Ag4LaMg5 (P4/mmm, tetragonal)
functional: PBEsol
wavenumber of the lowest-lying optical phonon at the Brillouin zone centre (negative if imaginary): 49.55 cm^-1

Ga6Mg2Ba (Immm, orthorhombic), La dopant on a Ba site (La_{Ba}), 1 out of 4
functional: r2SCAN
DOS within ~0.4 eV of EF: 0.296 states/eV per atom

Al2VHf (P4/mmm, tetragonal), neutral C interstitial defect (C_{i}), 32-atom cell, μi = μi(pure element)
functional: LAK
remark: doubtful: it includes the strain energy of another functional's geometry
energy of formation: 0.34 eV

SnAg2BaS2Se2 (C2, monoclinic), (100) slab, 4.1 Å thin film
functional: r2SCAN+SOC
remark: doubtful: it includes the strain energy of another functional's geometry
surface formation energy: 0.33 J/m^2

SnPd2Ti2 (R-3m, rhombohedral)
functional: r2SCAN+SOC
magnetic moment per atom: 0.42 μ_B/atom

Ca6Mg2N (Fm-3m), neutral Ca vacancy, 36-atom cell, from the pure elements
functional: LDA
remark: doubtful: it includes the strain energy of another functional's geometry
energy of formation: 1.46 eV

HgCd2Se2Te (P3m1, trigonal), Sb dopant on a Te site (Sb_{Te}), 1 out of 4
functional: r2SCAN
substitution energy E_sub: 0.99 eV

PdVS2 (P-6m2, hexagonal), (11-20) slab, 7.7 Å thin film
functional: LDA
remark: doubtful: it includes the strain energy of another functional's geometry
surface formation energy: 1.40 J/m^2